DFT results

[scalar-relativistic MP2] Rb–Tc pair (neutral atoms, isolated), lowest electronic state found, relative to the separate atoms (remark: not checked against measurements): E_int at R = 1.6 Å = 14.38 eV, E_int at R = 1.8 Å = 6.067 eV, E_int at R = 2 Å = 2.818 eV, E_int at R = 2.2 Å = 1.507 eV